amorphous SiO$_{2}$ with 4.1 OH/nm², reaction O-H* + HfCl4 → O-HfCl3* + HCl at a full inhibitor layer of CF3COOH (bound by CF3COOH + OH* → C2O2F3* + H2O; 3.4 per nm²), slab cell with a surface area of 1.45 nm² by r2SCAN+rVV10 (remark: one patch of a glass that a learned potential made; the slab has a lower form) -> Bader charge of the reacting O atom at the transition state -1.53 e, Bader charge of the reacting H atom at the transition state 0.41 e, Bader charge of the reacting Hf atom at the transition state 2.53 e, Bader charge of the reacting Cl atom at the transition state -0.39 e